First-principles data

Formula  Symmetry  System  Functional  Energy of substitution [eV]
Sc<sub>5</sub>In<sub>2</sub>AlN<sub>8</sub>  No. 21  oxygen atom occupying a nitrogen lattice site (next to 1 Al, 1 In and 4 Sc), 1 out of 16  r2SCAN meta-GGA  -2.32